First-principles data

According to DFT-r2SCAN, slip by 1/2[1-10] on (110) in HfN (Fm-3m) (under 2% tensile biaxial strain in the plane) has a slip vector length of 3.264 Å.
According to ωB97M-V/SMD//B3LYP-D4 with 12 explicit outer waters plus a DLPNO-CCSD(T) correction found without them, the acid dissociation [WO2Cl2(H2O)2] ⇌ [WO2Cl2(OH)(H2O)]⁻ + H⁺ in water (remark: the same calculation in ωB97M-V/SMD missed its lab check; the method's mean absolute error on like measurements is 1.9 log units) has a pKa at 25 °C of -0.4.
According to DLPNO-CCSD(T)/CBS//B3LYP-D4 plus ωB97M-V/SMD solvation, aqueous-phase Si–Si bond scission by water (aided by HF) in the Si(SiH3)(OH)2-SiH3 cluster model of Si (associative alternative to the lowest reaction path identified, at 1 M etchant with 3 more explicit waters) (remark: this method missed its lab check) has a Gibbs energy barrier at 25 °C (largest rise from the reactants or any minimum reached first) of 111.5 kJ/mol.
According to r2SCAN on r2SCAN+rVV10 geometries, a surface Pt atom (bonded to 9 Pt, and to Si of the adsorbate; 0.2 Å above the adsorbate-free surface's top heavy atom) beside the adsorbed product of the step SiMe3(NMe2) → SiMe3* + NMe2* on adsorbate-free Pt(111) (at a coverage of 0.94/nm²) (remark: the program warned about the relaxation's electronic state; the product may have lower forms) has a Bader charge of Pt (ground state) of -0.53 e and a Bader charge of Pt (with the core hole, counting its charge) of -0.41 e.
At the RPBE//rev-vdW-DF2 level, the reaction Al(hfac)* → Al* + hfac* on Ru(0001) (hfac: hexafluoroacetylacetonate) shows an activation barrier from the adsorbed reactant of 1.43 eV.
At the r2SCAN+rVV10 level, a surface Ge atom (bonded to 3 Ge, and to C of the adsorbate; 0.4 Å below the adsorbate-free surface's top heavy atom) beside reacted ZnEt2 (split into C2H5Zn (on Ge) and C2H5 (on Ge)) on pristine p(2×2)-reconstructed Ge(100) with buckled dimers (at a coverage of 0.78/nm²) (remark: other products may be lower) shows a shortest bond length Ge-Ge of 2.47 Å, a longest bond length Ge-Ge of 2.50 Å and a bond length Ge-C (to the adsorbate) of 1.98 Å.
At the r2SCAN on r2SCAN+rVV10 geometries level, a surface Al atom (bonded to 5 O; 0.7 Å below the adsorbate-free surface's top heavy atom) beside reacted GaMe3 (split into CH3Ga (on O) and 2 × CH3 (on Al)) on clean (0001) face of Al2O3 in the alpha phase (at a coverage of 0.73/nm²) (remark: other products may be lower) shows a Bader charge of Al (ground state) of 2.48 e and a Bader charge of Al (with the core hole, counting its charge) of 2.92 e.
At the ωB97M(2)//PBE0-D3(BJ) level, the gas-phase reaction AsEt3 + HF → AsEt2F + C2H6 shows a reaction enthalpy at 298 K of -51.6 kJ/mol.
According to rev-vdW-DF2, an ordered monolayer of the phosphonic acid C4H11O3P (R-PO(OH)2 → RPO3* + H2, R = butyl) on bare Cu(111) substrate (packing density 5.21 molecules/nm², 2 per supercell) (remark: this kind of calculation missed its lab check; such tilts were far too large; includes a rearrangement of the surface; without spin, though the layer may be magnetic) has a mean tilt of the tails from the surface normal of 23.5 degrees.
According to r2SCAN ΔSCF, the In_Zn-V_O associate in zinc monoxide (charge +1, atom: Zn with 3 O at 1.94 to 1.96 Å, 2.0 Å from the defect) (remark: such values missed their lab check, which had only other elements) has a core-level Zn 2p binding-energy shift (relative to the perfect crystal) of 0.89 eV, an initial-state part of the Zn 2p shift (relative to the perfect crystal) of 1.41 eV and a final-state (screening) part of the Zn 2p shift (relative to the perfect crystal) of -0.52 eV.
At the RPBE on rescaled rev-vdW-DF2 geometries level, substitutional Mg at a site 4.0 Å below the Rh(110) surface (remark: the same calculation in rev-vdW-DF2 missed its lab check on pure metals) shows a substitution energy (Mg taken from solid Mg, Rh returned to solid Rh) of -0.87 eV and a segregation energy (from the like site 5.2 Å deep, negative if this site is favored) of -0.06 eV.
At the a mean-field microkinetic model on rev-vdW-DF2 (worse than guessing on published processes) level, the thermal ALD cycle W(CH3)6 → purge → Si2H6 → purge for WSi2 on Si-terminated WSi2(112) of the tetragonal phase (doses: 10 Pa for 2 s then 100 Pa for 10 s, with 5 s purges) (remark: this model missed its lab check; growth from the precursor alone may be false; the model has no sink for the precursor's carbon, so any that stays limits growth; saturation is unsure, as dense layers rebuild the surface; no growth of WSi2, with solid C favoured; that may be false, as this functional puts deposition too far uphill; the precursor alone deposits more if its residues can form a compound; not yet steady) shows a net Si growth per cycle (300 °C) of 0.24 atoms/nm² and a net W growth per cycle (300 °C) of 0.12 atoms/nm².